Computed values

rev-vdW-DF2 run on reaction Ta((CH3)3CN)(N(CH3)2)3(NH2)* → Ta((CH3)3CN)(N(CH3)2)3* + NH2* on N-terminated ε-TaN(10-11) finished: breaking Ta-N bond distance at the TS = 3.40 angstrom, absolute value of the transition-state imaginary frequency, frozen slab = 38 cm-1, net Bader charge of the adsorbate at the transition state = -0.70 e, ZPE difference between transition state and initial state = -0.01 eV